Calculated properties

r²SCAN on HSE06 geometries predicts that Au on Zr's site in monoclinic ZrO2 in P21/c (charge 0, spin 1/2, about C1 symmetry, nucleus: O with 1 Au at 1.98 Å and 2 Zr at 2.11 to 2.16 Å, 2.78 Å from the atom with the most spin) (remark: this charge is never the stable one) has an e²qQ/h for ¹⁷O of -7.19 MHz and a net unpaired spin inside the atomic Voronoi polyhedron of 0.019 electrons.
r²SCAN+rVV10 gives the band of the antisymmetric Si-O stretch of O bonded to two Si (one mode per cell) at the reacting site after the step O-H* + Si(nPr)(OMe)3 → O-Si(OMe)3* + C3H8 on low-cristobalite SiO2(101) (single-silanol coverage: 4.9 nm⁻²) (1.6 nm² surface cell) (remark: the product may have lower forms) a mean bond length ⟨r⟩ of the stretching bonds of 1.612 Å and a Cartesian spring constant between the bonded atoms along the internuclear axis of 26.8 eV/Å².
DFT (r2SCAN) predicts that the I–vacancy complex in W in No. 223 (most stable of the nonequivalent W vacancy sites, I neighboring 14 W) (remark: rough, from a coarse k-mesh) has a trace of the relaxation volume tensor of 4.1 Å^3.
rev-vdW-DF2//r²SCAN+rVV10 gives the removal of one surface atom as AuI(g) on initially bare Au(100), after adsorbing 5.9 I per nm² (1.34 nm² cell) (remark: not checked against measurements; an upper bound) a minimum removal energy over the sites sampled, any ligands coming from the surface of 3.10 eV.
DFT (r2SCAN) gives amorphous In-Ga oxide (In:Ga = 2:1) (defect-free) (remark: such values missed their lab check; a learned potential made the glass) a mean size of the quadrupole coupling C_Q of ⁷¹Ga, highest of 8 quenched samples of 19.4 MHz and a 1σ spread in mean magnitude of C_Q for ⁷¹Ga between 8 independently quenched samples of 1.5 MHz.
r²SCAN+rVV10 gives an unsupported w-ZnO(0001) film (P6_3mc, 6 cation layers) ((2×2) cell, NH2⁻(ads) on the (+) face, H⁺(ads) on the (−) face, 3 of each per 36 Å²) (remark: not checked against measurements; the relaxation didn't fully converge) a cation layer 1–2 spacing (numbering from the +P face) of 2.701 Å, a cation layer 2–3 spacing (numbering from the +P face) of 2.639 Å, a cation layer 3–4 spacing (numbering from the +P face) of 2.636 Å, a cation layer 4–5 spacing (numbering from the +P face) of 2.637 Å and a cation layer 5–6 spacing (numbering from the +P face) of 2.645 Å.
PBEsol ΔSCF on r²SCAN geometries predicts that an O atom (bonded to 3 Hf at 2.06 to 2.17 Å and 1 Mg at 2.28 Å; bonded to the added Mg; 4.4 Å into the monoclinic HfO2(010) from the electrode's outer plane) at Mg on Hf's site (3.2 Å into the monoclinic HfO2(010) from the electrode's outer plane) in a stack of monoclinic-phase HfO2(010) capacitor with Mo(110) electrodes and 5.6 excess O atoms per nm² (remark: atoms' shifts narrowly missed their lab check; one small model of the interface; the oxide's binding energies are probably too high) has an O 1s XPS peak position in binding energy (E_F = 0, calibrated to one measured peak) of 530.85 eV.
ωB97M-V/C-PCM//B3LYP-D4 predicts that the cleavage of the Zr–O bond by H3PO4 in water for the Zr(OH)3-OZr(OH)3 cluster model of ZrO2 (1 further explicit water, 1 mol/L etchant, metal-first pathway (the new group binds the metal first)) (remark: this method missed its lab check; the metal has fewer neighbors than in many solids, so may react far more easily than its film; the metal may hold too few waters; ωB97M-V's barriers on metals are below measured ones; forms with a further bridge, which can be much lower, were left out) has an overall free-energy barrier ΔG‡ (25 °C, largest climb from the reactants or any earlier minimum, even an off-pathway one) of 91.5 kJ/mol and a lg(k/s⁻¹) per bond from Eyring theory at 25 °C and c(etchant) = 1 mol/L of -3.2.
PBE0-D3(BJ)/SMD//B3LYP-D4 predicts that acid hydrolysis of the Si–N bond in the silicon nitride cluster model Si(NH2)3-NH2 by H3O⁺ in aqueous solution (2 added explicit waters, c(etchant) = 1 mol/L, along the associative path) (remark: this method missed its lab check) has a ΔG of the product complex vs. separated reactants (25 °C) of -152.0 kJ/mol.
ωB97X-D3(BJ) gives the pre-reactive complex for the oxidative addition reaction RhCl3 + HF → RhHCl3F in the gas phase (total electron spin 0) a sum of Hirshfeld charges on the atoms of the first reactant of -0.09 e.
LAK on r²SCAN geometries gives an O atom (bonded to 4 In; 3.22 Å from the defect) at an O vacancy holding two H (charge +2; as one H on metal and a hydroxyl; the missing O was bonded to 3 In; nearest metals In at 2.2 Å, In at 2.3 Å, In at 2.4 Å, In at 3.2 Å and In at 3.2 Å) in a-In2O3 (remark: such values missed their lab check; a learned potential made the glass) a NQCC C_Q for ¹⁷O of 1.67 MHz.
r²SCAN+rVV10 gives lone rhenium atom on a free-standing one-layer 1H-MoSe2 membrane with one missing Se atom in the top face (adsorbed from above) (remark: this method missed its lab check) a Δz from the sheet mid-plane (positive upward) of 1.75 Å.
ωB97M-V//ωB97X-D3(BJ) gives the ligand-exchange pathway from SiHF3 + SiH4 to SiH2F2 + SiH3F in the gas phase (remark: not checked against measurements) a 298 K reaction enthalpy of 35.6 kJ/mol, a ΔG_r at 1 bar and 100 °C of 28.8 kJ/mol, a ΔG_r at 1 bar and 200 °C of 27.1 kJ/mol, a ΔG_r at 1 bar and 300 °C of 25.5 kJ/mol and a ΔG_r at 1 bar and 400 °C of 23.8 kJ/mol.
DFT (r2SCAN) predicts that Li on Be's site in wurtzite BeO in P63mc (charge -1) has an average Bader charge of 4 O atoms 1.8 Å from the defect center of -1.69 e, an average Bader charge of 10 Be atoms 2.7 Å from the defect center of 1.72 e and a net Bader charge of one oxygen atom located 2.7 Å from the centre of the defect of -1.73 e.
RPBE on rescaled r²SCAN geometries gives an extra Ar atom in amorphous Ti35Si22N43 (in one cell, at the most stable site, with nearby atoms N 2.68, N 2.69, Ti 2.69, N 2.74, Ti 2.97, N 3.01, Ti 3.01, Ti 3.03, N 3.04, N 3.05, Ti 3.05, Ti 3.44 Å away, without zero-point energy) (remark: not checked against measurements; a most stable site has a host atom moved to another place, and a lower one may have been missed; a learned potential made the glass) a solution energy at the most stable site per atom, relative to Ar gas of 3.21 eV.
LAK on r²SCAN geometries predicts that an H atom (neighbours In at 1.96 Å (which has 5 O), In at 2.25 Å (5 O), In at 2.37 Å (5 O); nearest O at 2.64 and 2.67 Å) at an O vacancy holding two H (charge +2; as one H on metal and a hydroxyl; the missing O was bonded to 4 In; nearest metals In at 2.1 Å, In at 2.3 Å, In at 2.3 Å, In at 2.6 Å and Ga at 3.5 Å) in amorphous In-Ga-Zn oxide (In:Ga:Zn = 3:1:2) (remark: such values missed their lab check, which had only other elements; a learned potential made the glass) has a ²H QCC (C_Q) of 0.029 MHz and an electric-field-gradient (EFG) asymmetry η of 0.27.
PBEsol ΔSCF on r²SCAN+rVV10 geometries gives a Cl atom (bonded to 3 Ir of the surface) of reacted MoOCl4 (split into Cl3MoO (on Ir and O) and Cl (on Ir)) on Ir(111) surface with a 1/4 ML (2×2) oxygen overlayer in fcc hollow sites (coverage = 0.98/nm2) (remark: its lab check passed, but had no case like this; other products may be lower) a Cl 2p3/2 core-level binding energy (CLBE, Fermi-level reference, aligned to one measured peak) of 198.67 eV.
DFT (r2SCAN) predicts that a Ga atom (bonded to 4 O; 3.26 Å from the defect) at interstitial H (charge -1; as a hydroxyl; nearest metals Ga at 2.4 Å, Ga at 2.5 Å, Ga at 2.6 Å, Ga at 3.1 Å and Ga at 3.2 Å) in amorphous GaZnO_x (Ga/Zn = 5/1) (remark: not checked against measurements; a learned potential made the glass; metals trap two of the electrons; includes a lasting rearrangement of the glass; without the cell's charged background, about 0.2 eV higher per unit of positive charge; with the core hole its sign may differ) has an initial-state Ga 1s core-level shift (CLS) from the mean Ga binding energy in the defect-free film of 0.22 eV and an initial-state Ga 1s core-level shift (CLS) from the same atom's binding energy in the pristine structure of -0.01 eV.
r²SCAN with HSE06 band edges gives interstitial Ta in InAlP2 in P-4m2 (in the growth that favours it most, with chemical potentials relative to the elements of -1.29 eV for Ta) (remark: a lower state may be missing; an unsure finite-size correction; not checked against measurements) a defect formation energy at the valence band maximum (q = +5) of 2.23 eV, a defect formation energy at the valence band maximum (q = +4) of 2.21 eV and a defect formation energy at the valence band maximum (q = +3) of 2.55 eV.
RPBE gives a near-interface Ga-O bond in amorphous SiO2/β-Ga2O3(-201) (0.0 Å into the β-Ga2O3 from interface 1, total charge 0, reaction: Ga-O + NH3 → Ga-NH2 + H-O) (remark: one path at one site in one model; not checked against measurements) an initial-state energy relative to the isolated neutral site and gas-phase NH3 of 1.57 eV, a transition-state energy relative to the isolated neutral site and gas-phase NH3 of 2.24 eV and an energy change from the isolated neutral site and gaseous NH3 to the final state of 1.59 eV.
harmonic transition-state theory on RPBE//rev-vdW-DF2 gives the dissociation of adsorbed Al(C2H5)3 into adsorbed Al(C2H5)2 and C2H5 on the Al/Rh-terminated RhAl(110) surface bearing 3.0 PF3 per nm² (supercell area of 1.01 nm²) (remark: the layer rearranges into a higher form than its reference, and a lower one may exist; may be too fast, as any rise to the separated fragments isn't counted) a log10 of the reactive sticking coefficient at 300 °C, neglecting site blocking by the layer of -22.1.
RPBE on rescaled rev-vdW-DF2 geometries gives outward diffusion of O at the Al-terminated γ-TiAl(110) surface (indices of the four-atom cell, the most weakly bound atom of an adsorbed layer of 10.2 O atoms/nm² (7 per cell), with the others left on the surface, from its most stable site up to 2.15 Å deep to that on the surface) (remark: not checked against measurements; metastable, as a structure with another adatom moved lies lower; a lower minimum on the inner side makes the barrier from there higher; the saddle leads to a state with another adatom moved) an overall activation barrier E_a (not ZPE-corrected) of 0.58 eV.
DFT (r2SCAN) gives an H atom (of a hydroxyl; nearest O at 0.969 and 2.46 Å; its O has Ga at 2.02 Å (which has 5 O), Ga at 2.04 Å (6 O), Ga at 2.23 Å (5 O)) at interstitial H (charge -1; as a hydroxyl; nearest metals Ga at 2.4 Å, Ga at 2.5 Å, In at 2.6 Å, Ga at 2.7 Å and In at 2.9 Å) in amorphous In-Ga-Zn oxide (In:Ga:Zn = 2:3:1) (remark: such values missed their lab check, which had only other elements; a learned potential made the glass; it may ionize in a larger cell; metals trap two of the electrons, and in HSE06 such forms are almost never as stable as charge +1) a ²H QCC (C_Q) of 0.286 MHz and an electric-field-gradient (EFG) asymmetry η of 0.08.
rev-vdW-DF2 predicts that the reaction NiCl2* + BH2* → NiCl* + BH2Cl* on Ni(111) (remark: this method missed its lab check; only an estimate, as no saddle converged) has an E_a relative to separately adsorbed reactants of 0.50 eV.